Calculated properties

Calculations on a N dopant on an O site (N<sub>O</sub>) in KCuU<sub>2</sub>V<sub>2</sub>O<sub>12</sub> (#14) with the study of a defect (r²SCAN, against HSE06's band edges, with one trapped carrier's self-interaction removed) yield a defect's formation energy in mid-gap, under the growth that favours it of 3.49 eV. Calculations on a Na interstitial defect (Na<sub>i</sub>) in YBiAl<sub>2</sub>O<sub>6</sub> (#31) with the study of a defect (r²SCAN, against HSE06's band edges, with one trapped carrier's self-interaction removed) yield a defect's formation energy in mid-gap, under the growth that favours it of 5.30 eV and a mid-gap cost of interstitial Na from its element of 3.49 eV. With the study of a defect (r²SCAN+rVV10, against HSE06's band edges), we obtain for interstitial H in ZrNb2Cl6 (P-1) a defect's formation energy in mid-gap, under the growth that favours it of 0.74 eV. With the study of a defect (r²SCAN+rVV10, against HSE06's band edges), we obtain for interstitial H in GaAsSe (Pnma) a defect's formation energy in mid-gap, under the growth that favours it of 1.42 eV. Calculations on a P dopant on a S site (PS) in DyAuS<sub>2</sub> (#166) with the study of a defect (r²SCAN, against HSE06's band edges, with one trapped carrier's self-interaction removed) yield a defect's formation energy in mid-gap, under the growth that favours it of 2.39 eV. With the study of a defect (r²SCAN, against HSE06's band edges, with one trapped carrier's self-interaction removed), we obtain for a Ca dopant on a Bi site (CaBi) in Bi<sub>2</sub>Ge<sub>2</sub>O<sub>7</sub> (#122) a defect's formation energy in mid-gap, under the growth that favours it of -0.47 eV. With the study of a defect (r²SCAN+rVV10, against HSE06's band edges, with one trapped carrier's self-interaction removed), we obtain for S on Cl's site in MgZnGeSeBrCl3 (Pm) a defect's formation energy in mid-gap, under the growth that favours it of 0.29 eV. With the study of a defect (r²SCAN, against HSE06's band edges, with one trapped carrier's self-interaction removed), we obtain for interstitial Cu in corundum-type Mg4Ta2O9 (P-3c1) a defect's formation energy in mid-gap, under the growth that favours it of 2.42 eV and a mid-gap cost of interstitial Cu from its element of 2.42 eV. Calculations on a H interstitial defect (H<sub>i</sub>) in CdI2-type germanium(II) iodide with the study of a defect (r²SCAN+rVV10, against HSE06's band edges) yield a defect's formation energy in mid-gap, under the growth that favours it of 1.61 eV and a formation energy of interstitial H⁺ at the valence-band top of 0.72 eV. Calculations on a H interstitial defect (H<sub>i</sub>) in InSnBr<sub>3</sub> (#62) with the study of a defect (r²SCAN, against HSE06's band edges) yield a defect's formation energy in mid-gap, under the growth that favours it of 0.82 eV. Calculations on a H interstitial defect (H<sub>i</sub>) in Ag<sub>2</sub>SiTe<sub>3</sub> (#36) with the study of a defect (r²SCAN, against HSE06's band edges) yield a defect's formation energy in mid-gap, under the growth that favours it of 1.05 eV. Calculations on a H interstitial defect (H<sub>i</sub>) in Ba<sub>3</sub>SbBO<sub>3</sub> (#194) with the study of a defect (r²SCAN, against HSE06's band edges) yield a defect's formation energy in mid-gap, under the growth that favours it of 1.32 eV. With the study of a defect (r²SCAN+rVV10, against HSE06's band edges), we obtain for a H interstitial defect (H<sub>i</sub>) in In<sub>2</sub>AlAs<sub>3</sub> (#20) a defect's formation energy in mid-gap, under the growth that favours it of 1.72 eV. Calculations on interstitial Cl in Al2GeO5 (C2/c) with the study of a defect (r²SCAN, against HSE06's band edges) yield a defect's formation energy in mid-gap, under the growth that favours it of 8.58 eV and a mid-gap cost of interstitial Cl from its element of 7.38 eV. With the study of a defect (r²SCAN, against HSE06's band edges), we obtain for K vacancy in KZnP (P63/mmc) a defect's formation energy in mid-gap, under the growth that favours it of 0.37 eV. With the study of a defect (r²SCAN, against HSE06's band edges), we obtain for a Ni dopant on a Cu site (NiCu) in Li<sub>4</sub>Cu<sub>6</sub>Mg<sub>2</sub>As<sub>4</sub>S<sub>13</sub> (#121) a defect's formation energy in mid-gap, under the growth that favours it of 0.88 eV.